| compound | symmetry | system | method | remark | result |
|---|---|---|---|---|---|
| (La, Sb) co-doped rutile TiO2 with 1 La and 1 Sb on Ti sites in 8 formula units | - | lowest arrangement found, stress-free, space group C2 | DFT-PBEsol | not checked against measurements; the rutile cell is partly reconstructed; functionals give different forms of the rutile cell | lowest zone-center optical phonon frequency of the 24-atom cell without LO-TO splitting 62 cm^-1; highest long-wavelength optical phonon frequency (24-atom cell, no longitudinal-transverse splitting) 813 cm^-1 |
| quartz (silica) | P3_221 | vacancy-H pair (V_Si–H_i), charge -2, spin 1/2, about C1 symmetry, nucleus: O with 1 H at 1.40 Å and 1 Si at 1.55 Å, 2.77 Å from the atom with the most spin | r2SCAN on HSE06 geometries | in a test radical the isotropic part was over 25% off the all-electron value | ¹⁷O isotropic hyperfine coupling constant -7.93 MHz; axial component of the ¹⁷O hyperfine tensor, (A∥ − A_iso)/2 -4.60 MHz |
| aluminum nitride | - | H-N pair (H_i–N_i), charge +1, spin 1/2, about C1 symmetry | DFT-HSE06 | - | sum of Al atomic spin populations 0.05 electrons; sum of H atomic spin populations 0.01 electrons; sum of N atomic spin populations 0.94 electrons |
| a shorted capacitor of polar (Pca21) Hf0.5Zr0.5O2 (001) between Mo(110) electrodes | - | 8 cation planes thick, ordered alloy, bcc Mo strained to fit the film, abrupt single-domain model, polarization counted from cubic fluorite, with 1/2 O removed and 1/2 F added for each outermost cation at its top interface, polarized toward the top interface, at the interface that the polarization points toward | r2SCAN+rVV10 | not checked against measurements | maximum protrusion of film oxygen beyond the film's outermost cations 0.77 Å |
| dissociative attachment process e + SiH2Cl2 → H + SiHCl2⁻ in the gas phase | - | - | ωB97M-V//ωB97X-D3(BJ) | not checked against measurements | 0 K thermochemical threshold energy 1.48 eV |
| short-circuited TiN(111)/Al0.67Sc0.33N(0001)/TiN(111) capacitor with a wurtzite film and Ti-terminated electrodes | - | 8 cation planes thick, ordered alloy with zigzag chains of the rarer cation, rock-salt TiN strained to fit the film, abrupt single-domain model, with 1/3 N removed for each outermost cation at its top interface, at the top electrode | PBEsol with a finer k-mesh on r2SCAN+rVV10 geometries | the same calculation in r2SCAN+rVV10 missed its lab check; the electrode is strained by up to 5.6%; a band edge may be pinned at the Fermi level; includes any change in the interface's bonding | electron barrier change ΔΦn upon polarization switching (away from the electrode minus toward it) -0.15 eV |
| nitrogen-on-oxygen substitutional defect in InGaZnO4 (amorphous, 270 K/ps cooling) | - | mean over sites | HISS | a learned potential made the glass; not checked against measurements, and a related check on crystals missed | trap depth Ec − Et (+/−) 1.29 eV; trap level Et − Ev (+/−) 2.07 eV |
| fluorinated bixbyite In2O3(111) at a coverage of 10.1 F atoms nm⁻² | - | surface In atom (bonded to 3 F and 3 O; 1.8 Å below the surface's top heavy atom) | r2SCAN on r2SCAN+rVV10 geometries | one of several forms of this termination | ground-state QTAIM charge of In 2.05 e; QTAIM charge of In in the presence of the core hole, including the hole's charge 2.53 e |
| CHCF adsorbed on Ir(111) | - | - | optB88-vdW//rev-vdW-DF2 | the same calculation in rev-vdW-DF2 missed its lab check on binding energies | ΔG_ads (harmonic approximation, 200 °C, 10 Pa) -2.28 eV; ΔG_ads (harmonic approximation, 300 °C, 10 Pa) -2.01 eV; ΔG_ads (harmonic approximation, 400 °C, 10 Pa) -1.74 eV |
| gas-phase EI fragmentation pathway H2CS + e⁻ → CH2 + S⁺ + 2e⁻ | - | - | r2SCAN-D4//ωB97X-D3(BJ) | not checked against measurements | 0 K thermochemical threshold energy 15.70 eV |
| the reaction MoOCl4* → MoOCl3* + Cl* on Mo(110) precovered with 5.3 O per nm² | - | 1.12 nm² cell | harmonic transition-state theory on optB88-vdW//rev-vdW-DF2 | the same calculation in rev-vdW-DF2 missed its lab check on clean surfaces' barriers; the layer rearranges into a higher form than its reference, and a lower one may exist | log10 of the reactive sticking probability at 300 °C, assuming no blocking by the layer 0.0 |
| amorphous Si3N4 surface with 4.3 F/nm² and 4.3 NH/nm² | - | etch step (*N)2SiF2 + CF4(g) → (*N)SiF3 + *N(CF3) (CF4 breaking the Si-N back bond; once the site has reacted with 1 HF), at the Si that starts bonded to F at 1.58, F at 1.58, N at 1.72 and N at 1.74 Å, whose 1.72 Å bond breaks, 1.16 nm² cell | r2SCAN+rVV10 | this method missed its lab check on barriers; its edge-sharing tetrahedra may be unusually reactive; one patch of a glass that a learned potential made; one site of one small amorphous model; the surface is metastable, as it has a lower form | E(TS) − E(adsorbed reactants) 3.52 eV; TS energy relative to isolated reactants 3.19 eV; backward barrier 4.14 eV; overall forward barrier (maximum energy rise between any two states in reaction order) 3.52 eV |
| vapor-phase SnF4(AsH3) splitting into neutral SnF4 and AsH3 fragments | - | - | B2GP-PLYP-D3(BJ)//ωB97X-D3(BJ) | not checked against measurements | 0 K bond dissociation energy 0.51 eV |
| indium phosphide | - | migration of the B interstitial, path: the lowest for long-range travel, charge +1 | DFT-HSE06 | - | diffusion energy barrier 0.90 eV |
| gaseous ZrCl4(PH3)⁻ | - | doublet, anion of: tetrachloro(phosphine)zirconium | ωB97X-D3(BJ) | - | distance from the zirconium centre to a ligand chlorine atom 2.453 Å; d(Zr–P) 2.703 Å; smallest Cl–Zr–Cl valence angle 97 degrees; maximum Cl-Zr-Cl angle 136 degrees; Cl-Zr-P bond angle (min.) 79 degrees; max. bond angle Cl-Zr-P 171 degrees |
| reaction RhCp(CO)2* → RhCp(CO)* + CO* on Rh(211) | - | - | harmonic transition-state theory on RPBE//rev-vdW-DF2 | a bond is so stretched that an adsorbate may be little more than its pieces; a lower path, on which other bonds change too, may exist; the barrier may be far too high, as the path may not begin at the reactant's lowest pose; it probably has a faster way to split | log10 kf(200 °C) in s⁻¹ 3.2; log10 kf(300 °C) in s⁻¹ 4.8; log10 kf(400 °C) in s⁻¹ 6.0 |